DFT (r2SCAN) gives an In atom (bonded to 5 O at 2.08 to 2.18 Å) in In-Ga-Zn oxide (amorphous, 2:1:1 metal atomic ratio) (melt-quench model no. 3, without defects) (remark: such values missed their lab check, which had only other elements; a learned potential made the glass) a quadrupole coupling C_Q of ¹¹⁵In of -146 MHz and a field-gradient asymmetry η of 0.36.
B3LYP-D4/C-PCM with no outer waters gives VO(H2O2)(O2)2⁻ (aq) (roughly pentagonal pyramidal, singlet, ligand bound by 4 O and 1 OH, protonated at O and coordinated O; ligand, in any protonation state: peroxide) a O-H bond length of the most positive H of 0.979 Å, a zero-point energy of 115.3 kJ/mol and a coordination number of V of 6.
r²SCAN molecular dynamics predicts that one impact of a neutral 6.8 eV Xe atom on uncovered Pt(111) substrate (impact at 30° to the surface normal on a slab at 0 K, incoming line at perpendicular distances of 1.73 and 1.21 Å from two uppermost Pt atoms, depth positive below the highest host atom and negative above) (remark: one trajectory, not a mean) has a kinetic energy of the slab (at 119.4 fs) of 1.66 eV, a kinetic energy of the slab (at 161.4 fs) of 1.85 eV, a kinetic energy of the slab (at 197.4 fs) of 1.81 eV, a kinetic energy of the slab (at 233.4 fs) of 1.17 eV, a kinetic energy of the slab (at 305.4 fs) of 1.59 eV and a kinetic energy of the slab (at 341.4 fs) of 2.12 eV.
DFT (PBEsol) predicts that a TiO2/ZrO2 superlattice (anatase structure, (001) orientation) (3 and 1 cation planes in turn, stress-free, space group C2, the ideal anatase cell's axes a ≤ b) (remark: the same calculation in r2SCAN+rVV10 missed its lab check; the cell is polar, so this may be a frozen ferroelectric's response) has a soft-mode frequency along a of 138 cm-1, a soft-mode frequency along b of 138 cm-1, a soft-mode frequency along c of 138 cm-1, a soft-mode share of the ionic permittivity along a of 0.10, a soft-mode share of the ionic permittivity along b of 0.10 and a soft-mode share of the ionic permittivity along c of 0.12.
rev-vdW-DF2 gives SiFN(CH3)2* on Si-terminated t-WSi2(112) a shortest bond from adsorbate N to surface Si of 1.97 Å, a shortest bond from adsorbate Si to surface Si of 2.30 Å, a shortest bond from adsorbate Si to surface W of 2.44 Å, a C-N bond length within the adsorbate of 1.49 Å, a N-Si bond length within the adsorbate of 1.87 Å and a Si-F bond length within the adsorbate of 1.62 Å.
transition-state theory on HSE06-D3(BJ)//r²SCAN+rVV10 predicts that the reaction O-H* + Ru(EtCp)2 → O-Ru(EtCp)* + EtCpH (Ru(EtCp)2 = bis(ethylcyclopentadienyl)ruthenium) at a full inhibitor layer of bis(dimethylamino)dimethylsilane (bound by SiMe2(NMe2)2 + H* → SiC4H12N* + C2H7N; 2.0 per nm²), less one molecule per cell, on OH-terminated amorphous TiO2 (4.1 OH nm⁻²) (in-plane cell area 1.46 nm², pressure of the gas 10 Pa) (remark: not checked against measurements; from a constrained structure, not a true saddle; one patch of a glass that a learned potential made; with estimated vibrations) has a Arrhenius activation energy of the reaction from the adsorbed state (250 °C) of 1.34 eV, a log10 of the rate constant of the reaction from the adsorbed state in s⁻¹ (250 °C) of -0.2 and a log10 of the reaction probability per collision (250 °C) of -15.6.
transition-state theory on rev-vdW-DF2//r²SCAN+rVV10 predicts that the etch step (*N)2(*NH)SiF + CHF3(g) → (*N)2SiF2···*NH(CHF2) (CHF3 adding across the Si-N back bond (to *NH)) on β-Si3N4(0001) slab covered with 6.0 F/nm² and 6.0 NH/nm² (1.50 nm² surface cell) (remark: r2SCAN+rVV10 missed its lab check on barriers) has a log10 of the rate of crossing the barrier in s⁻¹ (from the gas at 1 Torr, per free site, 25 °C) of -56.9, a log10 of the rate of crossing the barrier in s⁻¹ (from the gas at 1 Torr, per free site, 250 °C) of -32.4, a log10 of the rate of crossing the barrier in s⁻¹ (from the gas at 1 Torr, per free site, 600 °C) of -19.2, a log10 of the rate constant of crossing the barrier in s⁻¹ (from the adsorbed state, 25 °C) of -49.1 and a log10 of the rate constant of crossing the barrier in s⁻¹ (from the adsorbed state, 250 °C) of -23.5.
DFT (r2SCAN) gives the 12 non-hydroxyl O atoms (those within 4 Å of the defect) at interstitial H (charge -1; as a hydroxyl; nearest metals In at 2.4 Å, In at 2.5 Å, In at 2.6 Å, In at 2.7 Å and In at 2.9 Å) in In-Ga-Zn oxide (amorphous, 10:1:1 metal atomic ratio) (remark: not checked against measurements; a learned potential made the glass; the structure isn't a minimum in HSE06; it may ionize in a larger cell; metals trap two of the electrons, and in HSE06 such forms are almost never as stable as charge +1; includes a lasting rearrangement of the glass; without the cell's charged background, about 0.2 eV higher per unit of positive charge) a mean initial-state O 1s binding-energy shift (relative to the same atoms without the defect) of 0.04 eV.
r²SCAN+rVV10 gives the reaction Si-N + H2O → Si-OH + H-N of one molecule with one Si-N bond in a-Si4O5N2 (at one 1.73 Å bond picked as typical, with the attacked Si bonded to 2 O and 2 N, and the leaving N to 3 Si at angles of 107° and 129° to the bond, before the molecule comes) (remark: a learned potential made the glass) a Bader charge of the attacked Si of 3.18 e and a Bader charge of the leaving N of -2.31 e.
harmonic transition-state theory on rev-vdW-DF2 gives RuF* dissociation to Ru* and F* on Ru(0001) at a preadsorbed B coverage of 23.6 nm⁻² (surface cell area 1.02 nm²) (remark: this method missed its lab check on clean surfaces' barriers; the layer has a lower arrangement that the search missed; the search may have missed a lower arrangement of the layer; only an estimate, as no saddle converged) a log10 of the forward rate constant in s⁻¹ (200 °C) of 12.8, a log10 of the forward rate constant in s⁻¹ (300 °C) of 12.8 and a log10 of the forward rate constant in s⁻¹ (400 °C) of 12.8.
r²SCAN+rVV10//rev-vdW-DF2 predicts that C2H6* → 2 CH3* on the Si-terminated TiSi(210) surface (b < c < a) (remark: not checked against measurements) has a reaction energy (each species adsorbed separately) of 0.45 eV.
hybrid DFT (HSE06) predicts that AlN (wurtzite), Ca content 4.17% and Hf content 4.17% of cation sites (zero external stress, random alloy modelled by one Al44Ca2Hf2N48 SQS) (remark: not checked against measurements) has a lattice constant a of 3.156 Å and a lattice constant c of 5.002 Å.
TASK gives a stack of Al2O3 on As-terminated GaAs(001) (interface 1, the upper As-terminated (001) face of GaAs against Al2O3) (remark: one small model of the interface; the same calculation in HSE06 missed its lab check) a valence band offset (VBM of GaAs less that of amorphous Al2O3) of 3.71 eV and a conduction band offset (CBM of amorphous Al2O3 less that of GaAs) of 0.85 eV.
hybrid DFT (HSE06) predicts that a hafnium-on-aluminum substitution in ordered Ga0.125Al0.875N [Cm] (ordered alloy, Wyckoff position 4b, coordinated by 4 N at an average distance of 1.89 Å) (remark: spin-orbit coupling matters here, and is left out; less sure for a partly filled d or f shell; a charge may not be stable; a lower state may be missing; the host's gap may be too narrow; this method missed its lab check) has a transition level above valence band (0/-2) of 5.22 eV and a transition level below conduction band (0/-2) of 0.00 eV.
DFT-LDA predicts that monoclinic P21/c HfO2 with 3.12% cation-site Ca doping and 1.56% of O sites vacant for charge compensation (epitaxial constraint: polar phase (111), biaxial strain +1%, orientation of lowest energy for this phase, 1 SQS, Hf31CaO63) (remark: not checked against measurements) has an energy relative to the polar Pca21 film of 26.9 meV per formula unit.
r²SCAN + SOC + Boltzmann transport with a constant mean free path gives Ca3Ag2Al7 [R-3m] (r2SCAN structure) (remark: the same calculation in r2SCAN missed its lab check; the mean Hall coefficient's sign depends on the scattering that is assumed) an ordinary weak-field Hall coefficient at 295 K (negative if electron-like) (field along a) of -0.874 ×10⁻¹⁰ m³/C, an ordinary weak-field Hall coefficient at 295 K (negative if electron-like) (field along c) of 1.62 ×10⁻¹⁰ m³/C and an ordinary weak-field Hall coefficient at 295 K (negative if electron-like) (averaged over directions) of -0.044 ×10⁻¹⁰ m³/C.
rev-vdW-DF2 predicts that the reaction Al(CH3CH(CH2)CH3)(EtCp)* → Al(EtCp)* + CH3CH(CH2)CH3* on Al/Ir-terminated IrAl(110) (remark: this method missed its lab check; a much lower path may exist) has an activation barrier from the adsorbed reactant of 1.67 eV.
r²SCAN+rVV10 predicts that the reaction [C4H9S]* + HfCl4 → Cl* + [C4H9S]HfCl3* at a full inhibitor layer of butanethiol (bound by BuSH → C4H9S* + H*; 4.4 per nm²) on clean NiSi(010) (Pnma setting, b the shortest axis) (1.13 nm² supercell) (remark: the slab has a lower form) has a Bader charge of the reacting Ni atom at the transition state of -0.42 e, a Bader charge of the reacting S atom at the transition state of -0.55 e, a Bader charge of the reacting Hf atom at the transition state of 2.40 e and a Bader charge of the reacting Cl atom at the transition state of -0.62 e.
r²SCAN+rVV10 with HSE06 band edges predicts that an indium-on-zinc substitution in ZnTe (best-case growth conditions for incorporation, μ_In = 0 eV and μ_Zn = -0.19 eV with the elemental standard states as zero) (remark: not checked against measurements) has a formation energy with Fermi level at valence band top (charge +1) of -0.65 eV and a formation energy with Fermi level at valence band top (charge -1) of 3.15 eV.
DD-RSH-CAM predicts that manganese in an interstitial position in Si (remark: a lower state may be missing; this method missed its lab check) has a highest stable charge of 2 e and a lowest stable charge of 0.00 e.
DFT (r2SCAN) gives Cl impurity at the Σ5 (210)[001] symmetric tilt grain boundary in face-centered cubic Cu (most stable solute configuration, Γ = 1/0.86 atoms/nm²) a shortest Cl-Cu distance from the solute of 2.20 Å, a Bader charge of the Cl solute of -0.62 e and a Voronoi volume of the Cl solute of 13.9 Å³.
HSE06//r²SCAN+rVV10 gives the reaction O(surface) + 1/2 S2(g) → S(surface) + 1/2 O2(g) on initially bare (-111)-oriented monoclinic ZrO2 with 5.3 × 10¹⁴ S atoms/cm² incorporated in place of O (1.33 nm² surface cell) (remark: not checked against measurements) a mean reaction energy (from zero up to this coverage) of 1.74 eV.
PBEsol on HSE06 geometries predicts that a Si dangling bond (backed by three Si, a model of the Pb1 centre) (charge 0; spin moment 1 μB; 1.1 Å into the Si from the interface; nearest its centre are Si at 0.0 Å, Si at 2.3 Å and Si at 2.3 Å) in a stack of SiO2 on Si(001) under 1.5% biaxial tension (remark: atoms' shifts narrowly missed their lab check; one small model of the interface) has an initial-state Si 2p binding-energy shift caused by the defect (one atom 3.6 Å from the defect's centre) of 0.03 eV, an initial-state O 1s binding-energy shift caused by the defect (one atom 3.6 Å from the defect's centre) of 0.02 eV, an initial-state Si 2p binding-energy shift caused by the defect (one atom 3.8 Å from the defect's centre) of 0.00 eV, an initial-state Si 2p binding-energy shift caused by the defect (mean over 2 atoms 3.9 Å from the defect's centre) of 0.01 eV, an initial-state Si 2p binding-energy shift caused by the defect (mean over 2 atoms 4.0 Å from the defect's centre) of -0.01 eV and an initial-state O 1s binding-energy shift caused by the defect (one atom 4.0 Å from the defect's centre) of -0.01 eV.
PBEsol on r²SCAN geometries predicts that the (6,2) 2SSF on (0001) in SiC [P63mc] (4H crystal, layers counted towards the silicon face in Zhdanov notation, mobile holes at 2×10²⁰ h⁺/cm³) (remark: not checked against measurements) has a fault energy of 20.5 mJ/m².